First-principles data

The S_O–Zn_Ga complex in beta-gallia (charge +3, on the Ga site with 6 O at 1.94 to 2.08 Å and the O site with 4 Ga at 1.87 to 2.07 Å, atom: S with 2 O at 1.59 Å, 1 Zn at 2.31 Å and 1 Ga at 2.45 Å, part of the defect) was studied in r²SCAN ΔSCF (remark: such values missed their lab check, which had only other elements), where its core-level S 2p binding-energy shift (relative to S on O's site at charge 0) equals 5.69 eV, its initial-state part of the S 2p shift (relative to S on O's site at charge 0) equals 5.42 eV and its final-state (screening) part of the S 2p shift (relative to S on O's site at charge 0) equals 0.27 eV.
Within HSE06 ΔSCF on HSE06+D3(BJ) geometries, an added S atom (bonded to 1 S at 2.02 Å and 1 Al at 2.41 Å with an angle of 120°; 0.6 Å into the amorphous Al2O3 from the interface) at S on O's site (charge +2; 0.6 Å into the amorphous Al2O3 from the interface) in a stack of a-Al2O3 on monolayer MoS2 (remark: atoms' shifts narrowly missed their lab check; one small model of the interface; includes a wider rearrangement of the stack; atoms move off their sites; includes this model's interface dipole) is found to have a core-level S 2p binding-energy shift (relative to the mean line inside the monolayer MoS2 without the defect) of 0.63 eV.
Within r²SCAN ΔSCF, the S_O–Ti_Hf complex in monoclinic hafnium dioxide (charge +2, on the O site with 3 Hf at 2.04 to 2.14 Å, atom: S with 1 O at 1.68 Å, 1 Ti at 2.33 Å and 5 Hf at 2.71 to 3.33 Å, part of the defect) (remark: such values missed their lab check, which had only other elements) is found to have a core-level S 2p binding-energy shift (relative to S on O's site at charge 0) of 3.07 eV, an initial-state part of the S 2p shift (relative to S on O's site at charge 0) of 3.18 eV and a final-state (screening) part of the S 2p shift (relative to S on O's site at charge 0) of -0.11 eV.
Within HSE06 ΔSCF on r²SCAN geometries, the Ge_Zn defect in zinc-blende ZnS (charge 0, atom: S with 3 Zn at 2.31 to 2.32 Å and 1 Ge at 2.57 Å, 2.6 Å from the defect) (remark: such values missed their lab check, which had only other elements) is found to have a core-level S 2p binding-energy shift (relative to the perfect crystal) of -0.41 eV.
The Nb_Mo–P_S complex in molybdenite (molybdenum(IV) sulfide) (space group P63/mmc, #194) (2H polytype, at the measured lattice, charge 0, atom: S with 2 Mo at 2.40 Å and 1 Nb at 2.45 Å, 2.5 Å from the defect) was studied in HSE06 ΔSCF on r²SCAN geometries (remark: such values missed their lab check, which had only other elements), where its core-level S 2p binding-energy shift (relative to the perfect crystal) equals -0.51 eV.
Within r²SCAN ΔSCF, the S_P–Va_In complex in ZB indium monophosphide (charge -2, atom: S with 3 In at 2.55 Å, part of the defect) (remark: such values missed their lab check, which had only other elements; one k-point can split like atoms by about 0.3 eV) is found to have a core-level S 2p binding-energy shift (relative to S on P's site at charge +1) of -1.25 eV, an initial-state part of the S 2p shift (relative to S on P's site at charge +1) of -1.32 eV and a final-state (screening) part of the S 2p shift (relative to S on P's site at charge +1) of 0.07 eV.
Within r²SCAN ΔSCF, the C_As–S_As complex in ZB gallium monoarsenide (charge 0, atom: S with 4 Ga at 2.45 to 2.69 Å, part of the defect) (remark: such values missed their lab check, which had only other elements; one k-point can split like atoms by about 0.3 eV) is found to have a core-level S 2p binding-energy shift (relative to S on As's site at charge +1) of -0.38 eV, an initial-state part of the S 2p shift (relative to S on As's site at charge +1) of -0.38 eV and a final-state (screening) part of the S 2p shift (relative to S on As's site at charge +1) of 0.00 eV.